Simulation summary

the reaction CoH(PF3)4* → CoH(PF3)3* + PF3* on Si-terminated CoSi2(111) precovered with 5.4 Cl per nm², 1.49 nm² cell | harmonic transition-state theory on rev-vdW-DF2 (remark: this method missed its lab check on clean surfaces' barriers; the barrier may be too high, as the path starts above the reactants' lowest state; only an estimate, as no saddle converged; may be too fast, as any rise to the separated fragments isn't counted) | log10 of the forward rate constant in s⁻¹ (200 °C): -8.4 | log10 of the forward rate constant in s⁻¹ (300 °C): -4.7 | log10 of the forward rate constant in s⁻¹ (400 °C): -2.0 | log10 of the reaction probability per collision from the gas (300 °C, if the layer doesn't block it): -16.2